Calculated properties

crystal & case & method & remark & overall reaction energy per atom removed [eV] \\
\hline
β-ZrF₄(100) + 1 ZrF₄ unit & reaction Zr* + 4 F* + 2 HCOOH(g) → ZrF2(HCOO)2(g) + 2 HF(g) at the added Zr atom (originally bonded to 6 F), lateral cell area of 1.54 nm² & RPBE//r²SCAN+rVV10 & r2SCAN+rVV10 missed its lab check on which materials etch & 0.67 \\